{"compound": "GeBiSbTe4", "space_group": "Pm", "method": "MS1", "remark": "doubtful: the gap is so narrow that the bands may be inverted", "conduction-band effective mass [mₑ]": 0.16}